Computed values

* YLF (LiYF4): SCAN ΔEf -4.08 eV per atom
* Ba2NiWO6 (Fm-3m): BLYP ΔEf -2.41 eV per atom
* Be3Mn4Si3O12S (P-43n): SCAN ΔEf -2.60 eV per atom
* Sc3CrO6 (R-3): vdW-DF2 ΔEf -3.51 eV per atom
* HoPt3 (Pm-3m): BEEF-vdW, with its ensemble's spread ΔEf -1.05 eV per atom
* FeSi-type MnSi: BLYP ΔEf -0.17 eV per atom; vs expt.: formation enthalpy -60.2 kJ/mol, or -0.312 eV/atom
* alpha-GeTe (R3m): GGA-PBE ΔEf -0.09 eV per atom; vs expt.: formation enthalpy -7.8 kcal/mol (298 K)
* BiMg2VO6 (Pnma): HSE06 hybrid DFT ΔEf -2.33 eV per atom